Simulation summary

| Formula | Symmetry | Case | Functional | Remark | Result | expt. |
|---|---|---|---|---|---|---|
| Ni$_3$Pt$_4$IrSi$_4$ | Pm, no. 6 | - | SevenNet-0 (machine-learned potential) | - | lowest optical phonon at the zone centre (negative if imaginary) 33.86 cm⁻¹ | - |
| spinel Ga$_2$ZnO$_4$ | - | +0.5% biaxial strain in the (001) plane | M08-HX | - | calculated smallest direct gap 8.132 eV | - |
| Ti3Ag3Ir2 | R-3m | - | SevenNet-l3i5 (machine-learned potential) | - | bulk modulus 177 GPa | - |
| Fe$_2$As$_2$N$_3$Br$_3$ | P1, no. 1 | - | GW (G0W0@r2SCAN) | - | calculated band gap 1.14 eV | - |
| PbS | P6$_3$mc, no. 186 | -1% biaxial strain in the (0001) plane | rev-vdW-DF2 | - | energy relative to the unstrained cell 1.007 meV/atom; mean in-plane stress, positive in tension -0.527 GPa | - |
| Ni$_4$Ru$_5$Nb$_3$ | Pmmm, no. 47 | -2% biaxial strain in the (100) plane | r²SCAN | - | calculated band gap 0.00 eV | - |
| 1T-TiTe2 | P-3m1 | +0.5% uniaxial strain along [11-20] | r2SCAN+D3(BJ) | - | lattice constant a 3.778 Å; lattice constant c 6.547 Å; density 6.199 g/cm³; mean distance to the nearest neighbour 2.759 Å; shortest distance from Te to its first shell of neighbours 2.759 Å; longest distance from Te to its first shell of neighbours 2.763 Å | unstrained TiTe2 (CdI2 type, P-3m1): a = 3.763 Å; unstrained TiTe2 (P-3m1): density = 6.28 g/cm³ |
| HfInAlMgO$_6$ | R3, no. 146 | - | WC | - | mean electron effective mass 0.39 m_e | - |
| In$_4$P$_2$BiSb | Pmm2, no. 25 | - | r²SCAN | - | formation energy -0.19 eV/atom | - |
| CV$_2$ | P$\bar{3}$m1, no. 164 | -2% biaxial strain in the (11-20) plane | PBEsol+DMFT | - | calculated band gap 0.00 eV | unstrained VC0.5 (alloy, orthorhombic, Pbcn): band gap = 0 eV (a metal, no gap) |
| MnMgSe$_2$ | P$\bar{4}$m2, no. 115 | at 3 GPa | SevenNet-l3i5 (machine-learned potential) | - | volume 24.9 Å³/atom | - |
| SnCuAu$_2$ | P4/mmm, no. 123 | - | r²SCAN | - | formation energy 0.04 eV/atom | - |
| Al$_2$Pd$_2$La | P4/nmm, no. 129 | +1.5% biaxial strain in the (001) plane | HSE06 | - | calculated band gap 0.00 eV | - |
| SnZrSe$_2$Te$_2$ | P$\bar{3}$m1, no. 164 | - | rev-vdW-DF2 | - | formation energy -0.69 eV/atom | - |
| Ag$_6$Ta$_7$ | R$\bar{3}$m, no. 166 | - | PET-OMAD-S (machine-learned potential) | without LO-TO splitting | highest zone-center phonon frequency 329 cm-1 | - |
| Zn$_5$FeY | P4/mmm, no. 123 | - | GGA-PBEsol | not the ground state | volume 16.9 Å³/atom | - |